According to HSE06, Cd2Mg3ZnTe6 in P1 has a theoretical band gap Eg of 2.5 eV.

At the M08-HX level, SrY2F8 in C2/m shows a theoretical band gap Eg of 12.3 eV.

At the vdW-DF-cx level, Ti2NbV3N6 in R3 shows a theoretical band gap Eg of 0.0 eV.

At the TASK level, WN2 in P-6m2 (+2.4% biaxial strain in the (10-10) plane, other dimensions held) shows a theoretical band gap Eg of 1.0 eV.

According to GW (G0W0 from r2SCAN), CdZn3Se3Te in R3m (same cell size and shape as MgZn3Se3Te) has a theoretical band gap Eg of 1.8 eV.

According to GW (G0W0 from PBEsol), NiLi in Pm-3m has a theoretical band gap Eg of 0.0 eV.

According to HSE06, Li2BaSnO4 in I-42m (same cell size and shape as Li2BaGeO4) has a theoretical band gap Eg of 4.4 eV.

At the HSE06 level, CaZnSSe in Pmm2 shows a theoretical band gap Eg of 2.6 eV.

According to LDA, NbW3 in Immm (at 6 gigapascals) has a theoretical band gap Eg of 0.0 eV.

According to BEEF-vdW, Cs2HgI in Cmcm has a theoretical band gap Eg of 0.0 eV.

At the HSE06 level, MgPt2In in Pmm2 shows a theoretical band gap Eg of 0.0 eV.

According to r2SCAN+D3(BJ), Al2N in R-3m has a theoretical band gap Eg of 0.0 eV.

According to LDA, Mg4SSe2Te in Pmm2 has a theoretical band gap Eg of 1.7 eV.

According to PBEsol+D3(BJ), Ba5SSe4 in Immm has a theoretical band gap Eg of 1.9 eV.

According to PBEsol, Na2MoO2S2 in C2/c has a theoretical band gap Eg of 1.7 eV.

According to HSE12, FeCo in Amm2 (remark: doubtful: it relaxed to a cell whose proportions differ from the given one's by over 8%) has a theoretical band gap Eg of 0.0 eV. Measurements on FeCo (phase not stated) find a band gap of 0 eV (metallic, no gap).

At the PBEsol0 level, BaSrCa2Sb2O in I4mm (-2.4% isotropic strain within the (001) plane) shows a theoretical band gap Eg of 1.7 eV.

According to HSE06, Sr3Ca3Pt3Ag2Au in C2 (+2.4% isotropic strain within the (100) plane) has a theoretical band gap Eg of 0.0 eV.

According to MS-PBEl, MgTiRu2 in P4/mmm (same cell size and shape as MgVRu2) has a theoretical band gap Eg of 0.0 eV.

At the DD-r2SCANH+SOC level, MgGa2SnN4 in I-42m shows a theoretical band gap Eg of 2.8 eV.

According to PBEsol, TiSi3C4 in P3m1 (+2.4% uniaxial strain along [0001], other dimensions held) has a theoretical band gap Eg of 0.8 eV.

According to LDA, Cu3Ga in Fm-3m has a theoretical band gap Eg of 0.0 eV.

At the PBE0 level, Cd2Sn2As2BiSb in C2 shows a theoretical band gap Eg of 0.6 eV.

According to AM05, KLuO2 in P63/mmc has a theoretical band gap Eg of 3.7 eV.